O vacancy with added H and F near the interface of HfO2/SiO2 on Si0.75Ge0.25(001) strained to Si, in amorphous SiO2 on top of Si0.75Ge0.25(001), 0.1 Å away from their boundary, interface 1
functional: HISS
remark: one site in one model; not checked against measurements
energy to remove the bound H and F as free atoms at constant charge 0: 7.31 eV
binding energy (positive if bound) relative to a free H atom and a free F atom (Fermi level at the VBM of Si0.75Ge0.25): 7.31 eV
binding energy (positive if bound) relative to a free H atom and a free F atom (Fermi level at mid-gap of Si0.75Ge0.25): 7.31 eV
binding energy (positive if bound) relative to a free H atom and a free F atom (Fermi level at the CBM of Si0.75Ge0.25): 7.31 eV